Calculated properties

| crystal | space group | functional | result |
|---|---|---|---|
| RuOF3 | P212121 | r²SCAN | phonon cut-off frequency ν_max 864 cm^-1; ωLO,max at Γ 864 cm^-1; phonon band center 358 cm^-1; Debye temperature from the mean lattice vibrational frequency 686 K; largest frequency gap in the phonon band structure 95 cm^-1; ZPE 66.5 meV atom⁻¹ |
| NaInO2 | No. 166 | r²SCAN | phonon cut-off frequency ν_max 552 cm^-1; ωLO,max at Γ 552 cm^-1; phonon band center 294 cm^-1; Debye temperature from the mean lattice vibrational frequency 564 K; largest frequency gap in the phonon band structure 8 cm^-1; ZPE 54.7 meV atom⁻¹ |
| La2MgNi2 | P4/mbm | r²SCAN | phonon cut-off frequency ν_max 213 cm^-1; phonon band center 106 cm^-1; Debye temperature from the mean lattice vibrational frequency 204 K; largest frequency gap in the phonon band structure 30 cm^-1; ZPE 19.8 meV atom⁻¹; constant-volume specific heat capacity at 298 K 0.290 kJ/(kg K) |
| Sr3FeScO6 | R-3c | r²SCAN+U | phonon cut-off frequency ν_max 617 cm^-1; phonon band center 291 cm^-1; Debye temperature from the mean lattice vibrational frequency 559 K; largest frequency gap in the phonon band structure 6 cm^-1; ZPE 54.1 meV atom⁻¹; constant-volume specific heat capacity at 298 K 0.496 kJ/(kg K) |
| Nb4N5 | No. 87 | r²SCAN | phonon cut-off frequency ν_max 678 cm^-1; phonon band center 374 cm^-1; Debye temperature from the mean lattice vibrational frequency 717 K; largest frequency gap in the phonon band structure 54 cm^-1; ZPE 69.5 meV atom⁻¹; constant-volume specific heat capacity at 298 K 0.379 kJ/(kg K) |
| schafarzikite-type MgSb2O4 | - | r²SCAN | phonon cut-off frequency ν_max 751 cm^-1; phonon band center 339 cm^-1; Debye temperature from the mean lattice vibrational frequency 651 K; largest frequency gap in the phonon band structure 25 cm^-1; ZPE 63.1 meV atom⁻¹; constant-volume specific heat capacity at 298 K 0.409 kJ/(kg K) |
| Cs2MgCl4 | No. 62 | r²SCAN+rVV10 | phonon cut-off frequency ν_max 409 cm^-1; ωLO,max at Γ 409 cm^-1; phonon band center 133 cm^-1; Debye temperature from the mean lattice vibrational frequency 254 K; largest frequency gap in the phonon band structure 109 cm^-1; ZPE 24.6 meV atom⁻¹ |
| Hg3VS2F6 | No. 12 | r²SCAN+U+rVV10 | phonon cut-off frequency ν_max 663 cm^-1; ωLO,max at Γ 663 cm^-1; phonon band center 237 cm^-1; Debye temperature from the mean lattice vibrational frequency 455 K; largest frequency gap in the phonon band structure 62 cm^-1; ZPE 44.1 meV atom⁻¹ |
| A-site-ordered perovskite LaMn3Cr4O12 | - | r²SCAN+U | phonon cut-off frequency ν_max 692 cm^-1; ωLO,max at Γ 678 cm^-1; phonon band center 390 cm^-1; Debye temperature from the mean lattice vibrational frequency 748 K; largest frequency gap in the phonon band structure 30 cm^-1; ZPE 72.6 meV atom⁻¹ |
| La4FeOS6 | No. 8 | r²SCAN | phonon cut-off frequency ν_max 416 cm^-1; ωLO,max at Γ 412 cm^-1; phonon band center 186 cm^-1; Debye temperature from the mean lattice vibrational frequency 358 K; largest frequency gap in the phonon band structure 19 cm^-1; ZPE 34.7 meV atom⁻¹ |
| Ni2Te3O8 | No. 15 | r²SCAN+U | phonon cut-off frequency ν_max 762 cm^-1; ωLO,max at Γ 762 cm^-1; phonon band center 342 cm^-1; Debye temperature from the mean lattice vibrational frequency 656 K; largest frequency gap in the phonon band structure 33 cm^-1; ZPE 63.6 meV atom⁻¹ |
| FrZnI3 | Cmc21 | r²SCAN+rVV10 | phonon cut-off frequency ν_max 211 cm^-1; ωLO,max at Γ 211 cm^-1; phonon band center 78 cm^-1; Debye temperature from the mean lattice vibrational frequency 149 K; largest frequency gap in the phonon band structure 35 cm^-1; ZPE 14.5 meV atom⁻¹ |